## monoclinic Sr8MgPt2 (space group C2/m)
r²SCAN results
remark: elastically unstable
stiffness coefficient c44: 6.9 GPa
stiffness coefficient c55: 14.6 GPa
stiffness coefficient c66: -3.3 GPa
stiffness coefficient c15: -1.3 GPa
stiffness coefficient c25: -5.1 GPa
stiffness coefficient c35: 1.4 GPa